{"compound": "a single Mo adatom on Cu(111) with Ga in a quarter of its top layer", "method": "r²SCAN+rVV10", "remark": "the added element's arrangement is assumed", "minimum adatom–Cu distance in the ground-state adsorption geometry [Å]": 2.54, "height h at the preferred adsorption site, above the top atom of the clean surface [Å]": 1.91, "Bader charge in the ground-state adsorption site [e]": 0.41, "abs(μ_spin) on the adatom (Hirshfeld, lowest site) [μB]": 4.10}